Calculated properties

compound; space group; case; functional; remark; result
CdCl2; -; sheet, +2% uniaxial strain in its plane, at right angles to a shortest lattice vector; DFT (LDA); -; "strain energy 1.428 meV per atom; uniaxial stress (tension positive) 0.550 N/m"
zinc-blende GaAs; F-43m; +2.25% shear strain between [110] and [001]; MACE-MPA-0 (machine-learned potential); -; "strain energy 1.710 meV per atom; shear stress component 1.030 GPa"
Ge2Si; C2/m, no. 12; biaxial ε∥ = +1%, (010) plane; DFT-PBEsol; -; "strain energy 2.378 meV per atom; average of the two in-plane principal stresses (tension taken as positive) 1.724 GPa"
antiferroelectric orthorhombic lead hafnate; -; +1% [010] uniaxial strain; CHGNet 0.3.0 (machine-learned potential); -; "strain energy 0.672 meV per atom; uniaxial stress σ (positive in tension) 1.520 GPa"
BiAgPCl; -; nanosheet, biaxially strained in plane by -1%; DFT (LDA); -; "strain energy 1.095 meV per atom; mean normal membrane stress (tension positive) -0.635 N/m"
trigonal Se; P3221; +2% uniaxial strain along [0001]; r2SCAN+rVV10; doubtful: it relaxed to a cell whose proportions differ from the given one's by over 8%; "strain energy 2.119 meV per atom; uniaxial stress σ (positive in tension) 1.240 GPa"
NaCuH2S2; Pccm; -0.5% biaxial strain in the (010) plane; PET-OMat-S+D3(BJ) (machine-learned potential); doubtful: it relaxed to a cell whose proportions differ from the given one's by over 8%; "strain energy 0.081 meV per atom; average of the two in-plane principal stresses (tension taken as positive) -0.179 GPa"
Si3Ge5; P-43m, no. 215; biaxial ε∥ = +0.5%, (001) plane; GFN1-xTB (tight binding); -; "strain energy 0.432 meV per atom; average of the two in-plane principal stresses (tension taken as positive) 0.568 GPa"
2H-indium(III) arsenide; -; biaxial ε∥ = +2%, (0001) plane; r2SCAN+D3(BJ); -; "strain energy 8.808 meV per atom; average of the two in-plane principal stresses (tension taken as positive) 2.398 GPa"
BN; P-6m2; +4.5% biaxial strain in the (0001) plane; GFN1-xTB (tight binding); -; "strain energy 110.3 meV per atom; average of the two in-plane principal stresses (tension taken as positive) 38.52 GPa"
NiO (nickel monoxide); Fm-3m, no. 225; +1.6% (110) biaxial strain, out-of-plane dimension fixed; MACE-MPA-0 (machine-learned potential); not the ground state; "strain energy 7.320 meV per atom; average of the two in-plane principal stresses (tension taken as positive) 7.527 GPa"
SnHfSrBaO6; P42/mmc, no. 131; biaxial ε∥ = -1.5%, (001) plane; DFT-PBEsol; -; "strain energy 7.901 meV per atom; average of the two in-plane principal stresses (tension taken as positive) -6.013 GPa"
Ga3Al3NAs5; Pmm2; +1.6% biaxial strain in the (001) plane; MACE-MPA-0 (machine-learned potential); -; "strain energy 2.844 meV per atom; average of the two in-plane principal stresses (tension taken as positive) 1.330 GPa"
PdSe2O5; C2/c, no. 15; -3% (010) biaxial strain, out-of-plane dimension fixed; rev-vdW-DF2; -; "strain energy 6.587 meV per atom; average of the two in-plane principal stresses (tension taken as positive) -2.298 GPa"
MoWS4; P-3m1, no. 164; biaxial ε∥ = +1.5%, (0001) plane; GFN1-xTB (tight binding); -; "strain energy 5.056 meV per atom; average of the two in-plane principal stresses (tension taken as positive) 3.042 GPa"
Ag2Na2Cl3Br; Pmm2; +1.6% biaxial strain in the (001) plane; PET-OMAD-S (machine-learned potential); -; "strain energy 1.832 meV per atom; average of the two in-plane principal stresses (tension taken as positive) 0.825 GPa"
Ga2Sc5N7; R-3m, no. 166; biaxial ε∥ = +1%, (0001) plane; PET-OMat-S+D3(BJ) (machine-learned potential); -; "strain energy 3.149 meV per atom; average of the two in-plane principal stresses (tension taken as positive) 4.644 GPa"
beta-silicon nitride; -; -1.5% [0001] uniaxial strain, lateral dimensions fixed; SevenNet-l3i5 (machine-learned potential); -; "strain energy 3.837 meV per atom; uniaxial stress σ (positive in tension) -7.846 GPa"
ZrTa2HfSi4; Pmm2, no. 25; biaxial ε∥ = +1%, (001) plane; DFT-PBE; doubtful; strain energy 2.417 meV per atom
L21 GaMnNi2; -; biaxial ε∥ = +1%, (001) plane; PET-OMat-S (machine-learned potential); -; "strain energy -0.294 meV per atom; average of the two in-plane principal stresses (tension taken as positive) -0.323 GPa"
A15 AuTa3; -; biaxial ε∥ = -3%, (110) plane; EAM (force field); -; "strain energy 22.73 meV per atom; average of the two in-plane principal stresses (tension taken as positive) -6.454 GPa"
Zn6MgO7; C2/m, no. 12; -1.2% [010] uniaxial strain; DFT-PBEsol; -; "strain energy 0.996 meV per atom; uniaxial stress σ (positive in tension) -2.608 GPa"
Ni2Pd3Co; Amm2, no. 38; biaxial ε∥ = +2%, (001) plane; EAM (force field); -; "strain energy 6.999 meV per atom; average of the two in-plane principal stresses (tension taken as positive) 4.175 GPa"
KSbO2S; P4mm, no. 99; sheared by +2.25% between the [001] and [110] axes; DFT-PBE; -; "strain energy 0.750 meV per atom; shear stress component 0.540 GPa"